Calculated properties

LiUFe4Sb4 (Cmmm, #65)
functional: HSE06
net spin moment: 1.3 μB/atom

Ti2CrCoPt2Al2 (P-4m2)
functional: r2SCAN
remark: doubtful
net spin moment: 0.1 μB/atom

VW3Se5Te3 (P3m1, #156)
functional: HSE12
net spin moment: 0.1 μB/atom

VPt2Ge (I4/mmm, #139)
functional: LDA
remark: not the ground state
net spin moment: 0.3 μB/atom

Ti8Co7Ir (I4/mmm, #139)
functional: PBEsol
net spin moment: 0.4 μB/atom

Fe5PdNi6 (Cmmm), -3% uniaxial strain along [100]
functional: PBEsol
net spin moment: 1.4 μB/atom

tetragonal SrRuO3 (I4/mcm, #140)
functional: PBEsol
net spin moment: 0.3 μB/atom
measured: SrRuO3 (orthorhombic perovskite, Pnma): saturation moment per atom 0.28 μB

Fe2Pt5Zn (I4/mmm, #139), ferromagnetically ordered
functional: PBEsol+SOC
net spin moment: 0.8 μB/atom

CoPt2Cu2Al (Fmm2, #42), P = 6 GPa
functional: EV93
net spin moment: 0.2 μB/atom

Na2MnF6 (P-31m, #162), AFM, alternating (0001) planes
functional: PBEsol
net spin moment: 0.0 μB/atom

C7H7Cl2CuN7 (P-1, #2), P = 3 GPa
functional: r2SCAN
net spin moment: 0.0 μB/atom

Pd3NiAu2 (P4/mmm, #123)
functional: vdW-DF-cx
net spin moment: 0.2 μB/atom